Simulation summary

* Si(100) 2×1 with both atoms of every dimer bearing one H, etch step (*Si)2(*SiH)SiH + H2O(g) + H2O(g) → (*Si)2SiH(OH) + *SiH2 + H2O(g) (H2O breaking the Si-Si dimer bond, with a second H2O as the proton's relay), 1.18 nm^2 surface supercell: HSE06-D3(BJ)//r2SCAN+rVV10 (remark: r2SCAN+rVV10 missed its lab check on barriers) activation energy E_a, referenced to the adsorbed state 1.15 eV, energy of the TS referenced to the separated reactants 0.64 eV, reverse barrier height referenced to the adsorbed products 1.60 eV
* bare Ru(0001), reaction C6H17N2Si* + H2O → SiMe2(NMe2)2 + OH* at a full inhibitor layer of bis(dimethylamino)dimethylsilane (bound by SiMe2(NMe2)2 → SiC6H17N2* + ½ H2; 1.9 per nm²), 1.57 nm² cell: optB88-vdW//r2SCAN+rVV10 (remark: r2SCAN+rVV10 missed its lab check on layers' densities and losses; the reference surface relaxed to a lower form) activation energy E_a referenced to the adsorbed state 0.87 eV, transition-state energy referenced to the reactants at infinite separation 0.49 eV, reaction energy from the separated reactants to the adsorbed products -0.25 eV, overall reaction energy, separated reactants to separated products 0.63 eV, desorption energy E_des of the gas-phase product 0.88 eV